DFT results

| Compound | Space group | System | Theory | ΔH_f [eV per atom] |
|---|---|---|---|---|
| cubic HfGe53 | F-43m | - | r2SCANh | 0.03 |
| Pt3AuBi5Te3 | P3m1 | - | r2SCAN+D4 | -0.27 |
| Nb20Ga4As8O | Cm | no spin | DFT (r2SCAN) | -0.65 |
| Ag4Bi2O5 | Pnna | - | hybrid DFT (HSE06) | -0.53 |